Simulation summary

free-standing Hf0.5Zr0.5O2 slab (parent phase: polar orthorhombic Pca21, orientation: (100), cation layers: 6), polar axis c, Hf and Zr in alternate planes, 1×2 cell, bare, doped with 2 N for O and 1 O vacancy per 51 Å² cell, dopants in the second cation layer at the face with the lower vacuum level before doping by LDA on r2SCAN+rVV10 geometries (remark: not checked against measurements) → solution energy (taking up NH3 and giving off H2O) 2.908 eV per N, change on doping in the vacuum-level step (face with the higher vacuum level before doping minus face with the lower vacuum level before doping) -0.17 eV
free-standing HfO2 slab (parent phase: polar orthorhombic Pca21, orientation: (100), cation layers: 6), polar axis c, 1×2 cell, bare, doped with 2 N for O and 1 O vacancy per 51 Å² cell, dopants in the outermost cation layer by LDA on r2SCAN+rVV10 geometries (remark: not checked against measurements; the doped film is only metastable) → solution energy (taking up NH3 and giving off H2O) 2.784 eV per N, change on doping in the vacuum-level step (face near the dopants minus far face) -0.25 eV